DFT results

LDA gives Ba2Ga2TaNbO10 (P-1) a theoretical energy gap of 3.11 eV. LDA predicts that PbP (P-3m1, No. 164) has a N(E) within ~0.2 eV of EF of 0.573 states/eV per atom and a mean Fermi speed of 7.313 10⁵ m/s. HSE06 gives ordered Ti0.5Zr0.5WN2 (Amm2, No. 38) a N(E) within ~0.2 eV of EF of 0.055 states/eV per atom. r2SCAN+rVV10+SOC predicts that ordered SnS1.5Te0.5 (P-3m1, No. 164) (+1% equibiaxial strain in (0001)) has a mean atomic volume of 26.0 A^3/atom. r²SCAN predicts that ordered Ga0.5Al0.5BN2 (Amm2, No. 38) (biaxially strained by +1.6% in the (001) plane, cell otherwise fixed) has a mean nearest-neighbor separation of 1.714 Å, a minimum first-shell distance around Al of 1.860 Å and a maximum distance from Al to its first-shell neighbors of 1.863 Å. HSE06 gives Sn4RuMn (I422, No. 97) a net spin moment of 0.63 μ_B/atom. PBEsol gives SrAs2Se4 (P1, No. 1) an electron effective mass m* of 0.27 m₀. HSE06 gives TiCuAl4 (Cmmm) a theoretical energy gap of 0.00 eV. LAK predicts that Y2AsN (P4/mmm, No. 123) (remark: doubtful: the cell and its end members may not have kept one structure) has a ΔH_mix relative to YN (Fm-3m) and YAs (Fm-3m) of 481.1 meV/atom. HSE06 predicts that Rb2Mg2H4ClF (I4/mmm) has a ΔHf of -1.00 eV/atom. PET-OMAD-S (machine-learned potential) gives magnesium telluride (F-43m, No. 216) (-1% equibiaxial strain in (111)) a total energy per atom referenced to zero strain of 1.124 meV/atom and a mean in-plane stress σ∥ (positive = tensile) of -0.545 GPa. rVV10 predicts that WMo2O8 (P-3m1) has a N(E) within ~0.4 eV of EF of 0.294 states/eV per atom, a VRH shear modulus G of 13.06 GPa, a modulus of elasticity (Hill average) of 35.59 GPa, an elastic stiffness c11 of 116.5 GPa, an elastic stiffness c12 of 80.77 GPa and an elastic stiffness c13 of 29.21 GPa.